{"formula": "cubic Ba2TiRuO6", "sg": "Fm-3m, No. 225", "xc": "PBEsol+U", "DOS near EF (about ±0.4 eV) [states/eV per atom]": 0.549}
{"formula": "monoclinic Sc8FeCu2", "sg": "C2/m, No. 12", "case": "neutral Fe-on-Cu antisite, 33-site supercell", "xc": "GGA-PBEsol", "DOS near EF (about ±0.4 eV) [states/eV per atom]": 0.903}
{"formula": "hexagonal Hf5Si3", "sg": "P63/mcm, No. 193", "case": "Sc atom occupying a Hf lattice site (15-fold site), 3.33% Sc doping", "xc": "r2SCAN-L", "DOS near EF (about ±0.4 eV) [states/eV per atom]": 0.486}
{"formula": "rhombohedral Ni2AuSn4", "sg": "R-3m, No. 166", "case": "Li atom occupying an Au lattice site, 1 of 4 replaced", "xc": "GGA-PBEsol", "DOS near EF (about ±0.4 eV) [states/eV per atom]": 0.376}
{"formula": "Sr2LaCoMnO7", "sg": "I4mm", "case": "neutral Sr vacancy (9-fold site), 48-atom cell", "xc": "BLYP", "DOS near EF (about ±0.4 eV) [states/eV per atom]": 0.392, "largest single-site spin moment (m_max) [μ_B]": 2.544}
{"formula": "orthorhombic Zr3AlO", "sg": "Cmcm, No. 63", "xc": "DFT-LDA", "DOS near EF (about ±0.4 eV) [states/eV per atom]": 0.643}
{"formula": "Zr4C2O", "sg": "P-1", "xc": "TM", "DOS near EF (about ±0.4 eV) [states/eV per atom]": 0.342}
{"formula": "tetragonal Ca2MgPt4Al3", "sg": "P-4m2, No. 115", "case": "Zn atom occupying a Mg lattice site, 1 of 4 replaced", "xc": "GGA-PBEsol", "DOS near EF (about ±0.4 eV) [states/eV per atom]": 0.419}
{"formula": "trigonal SrLaCu2As2", "sg": "P-3m1, No. 164", "xc": "HSE", "DOS near EF (about ±0.4 eV) [states/eV per atom]": 0.269}
{"formula": "monoclinic tungsten diarsenide", "sg": "C2/m, No. 12", "case": "Hf atom occupying a W lattice site, 1 of 12 replaced", "xc": "HSE", "DOS near EF (about ±0.4 eV) [states/eV per atom]": 0.275}
{"formula": "hexagonal Ni2Cu3Al3", "sg": "P-62m, No. 189", "xc": "r2SCAN+rVV10", "DOS near EF (about ±0.4 eV) [states/eV per atom]": 0.291}
{"formula": "monoclinic LaPtGeSi", "sg": "P21/m, No. 11", "case": "Pb atom occupying a Ge lattice site, 1 of 8 replaced", "xc": "r2SCAN+SOC", "DOS near EF (about ±0.4 eV) [states/eV per atom]": 0.340}